1. La$_6$CO$_3$N$_2$ in C2/m: DFT-r2SCAN ΔE$_f$ -2.14 eV per atom
2. Y$_2$Ni$_2$GeSi in P-6m2: DFT-r2SCAN ΔE$_f$ -0.80 eV per atom
3. Hf$_6$MnZn$_5$ in Immm: DFT-r2SCAN ΔE$_f$ -0.21 eV per atom
4. NaMgInBr$_6$ in P-31c: r2SCAN+rVV10 ΔE$_f$ -1.41 eV per atom